Simulation summary

[r2SCAN+rVV10] ordered PtS1.25Te0.75 (space group Pm), neutral S_i, periodic cell with 24 atoms: DOS within ~0.4 eV of EF = 0.200 states/eV per atom